- cleavage of hydrogen from surface-bound SiH₃CH₃, with SiH₂CH₃ and H both staying adsorbed, on tetragonal MoSi₂(112) terminated by silicon: RPBE//rev-vdW-DF2 (remark: not checked against measurements) energy of reaction with all species adsorbed separately -1.10 eV
- clean W(110) surface, reaction Et2S2 → C2H5S* + C2H5S* (Et2S2 = diethyl disulfide), surface cell area 1.13 nm²: rev-vdW-DF2//r²SCAN+rVV10 (remark: not checked against measurements) ΔEr for forming the adsorbed products from the non-interacting reactants, with the surface annealed -4.95 eV
- the reaction BHCl2* → BCl2* + H* on Ru(0001): optB88-vdW//rev-vdW-DF2 (remark: not checked against measurements) energy of reaction with all species adsorbed separately 0.06 eV
- HCHO* → HCO* + H* on Ir(211): optB88-vdW//rev-vdW-DF2 (remark: not checked against measurements) energy of reaction with all species adsorbed separately -0.62 eV
- HCN* → CH* + N* on the Si-terminated CoSi₂(111) surface: r²SCAN+rVV10//rev-vdW-DF2 (remark: not checked against measurements; the surface itself rearranges) energy of reaction with all species adsorbed separately 1.20 eV
- H₂O* → OH* + H* on Rh(111) already carrying 7.0 × 10¹⁴ Cl adatoms/cm², supercell area of 1.01 nm²: RPBE//rev-vdW-DF2 (remark: not checked against measurements) energy of reaction with all species adsorbed separately 1.13 eV
- the reaction MoO(OH)Cl2* → MoO2Cl2* + H* on Mo(321): optB88-vdW//rev-vdW-DF2 (remark: this method puts whole depositions too far uphill) energy of reaction with all species adsorbed separately -0.87 eV
- a-SiO₂ with 4.1 F/nm², reaction F* + MoCl5 → Cl* + MoFCl4, surface cell area 1.45 nm²: rev-vdW-DF2//r²SCAN+rVV10 (remark: not checked against measurements; one patch of a glass that a learned potential made; the slab has a lower form) final-state energy with products adsorbed, relative to reactants at infinite separation 0.24 eV, net reaction energy with reactants and products at infinite separation 0.42 eV, product desorption energy 0.18 eV